Computed values

1. quartz (silica) (P3$_2$21), N–Cu complex (N$_\text{O}$–Cu$_\text{i}$), spin-1/2 center with charge -1 and roughly C1 symmetry: DD-PBE0 on HSE06 geometries (remark: this charge is never the stable one) total spin population on the Cu atoms 0.30 electrons, total spin population on the N atoms 0.03 electrons, total spin population on the O atoms 0.40 electrons, total spin population on the Si atoms 0.27 electrons
2. otherwise H-covered Ge(110), reaction SnH3* → SnH* + H2(g) (elimination from an adsorbed fragment; the group's H leaves with one of its own H atoms) at two bonded surface atoms (Ge-SnH3 and Ge-H), 1.36 nm² cell: ωB97M-V//r2SCAN+rVV10 with a CCSD(T) cluster correction (remark: not checked against measurements; the surface rearranged as it relaxed) ΔE$_{rxn}$ (separated products) 0.58 eV, surface reaction energy excluding product desorption 0.48 eV, energy of desorption of the gaseous product 0.10 eV
3. ring-opening of surface-bound cyclo[CCCHCHCH] into CCHCHCHC* on the aluminum/scandium-terminated (111) facet of Al$_3$Sc: harmonic transition-state theory on rev-vdW-DF2 (remark: this method missed its lab check on barriers) 200 °C forward rate constant, log10(k/s⁻¹) 1.5, 300 °C forward rate constant, log10(k/s⁻¹) 3.6, 400 °C forward rate constant, log10(k/s⁻¹) 5.2, log10(k_−1/s⁻¹), reverse step, T = 300 °C 9.7
4. pristine AlN(10$\bar{1}$0), C atom (bonded to H and 2 C, and to Al of the surface) of intact adsorbed MgCp2, surface coverage 1.08 nm⁻²: r2SCAN on r2SCAN+rVV10 geometries (remark: partly dissociated, with a bond stretched by over 18%) ground-state Bader charge of C -0.40 e, C Bader charge (core-hole state, incl. hole charge) -1.40 e, adsorbate Bader electron gain in the core-hole state (overstates charge transfer) 0.21
5. InGaZnO$_4$ in a low-density amorphous state at 4.75 g/cm³, Ga atom (bonded to 4 O at 1.80 to 1.87 Å), non-defective cell, melt-quench realization 1: r2SCAN with semicore states (remark: such values missed their lab check; a learned potential made the glass; the sign means little, as η is near 1) C_Q(⁷¹Ga) 13.1 MHz
6. gaseous FeCpCl⁺, quartet, cation of: chloro(cyclopentadienyl)iron: PBE0-D3(BJ)//ωB97X-D3(BJ) (remark: a ground state's spin is unsure) ΔE$_{elec}$(sextet − quartet) -0.06 eV, electronic energy of the doublet relative to the quartet 0.53 eV
7. an isolated pair of neutral Si and Se atoms, lowest electronic state found, head-on collision, by centre-of-mass energy: scalar-relativistic LDA (remark: not checked against measurements) minimum approach distance at an energy of 1000 eV 0.4929 Å, minimum approach distance at an energy of 3000 eV 0.3244 Å
8. atomic Cl adsorbed on Si-terminated tetragonal MoSi2(112) precovered with 8.1 Cl per nm², 1.24 nm² cell: rev-vdW-DF2 (remark: the surface itself rearranges; the layer has a lower arrangement that the search missed; may include a further rebuilding of the surface) net charge of the adsorbed species by Bader analysis -0.69 e, Δφ on adsorption -0.08 eV, highest harmonic vibrational frequency of the adsorbate 308 1/cm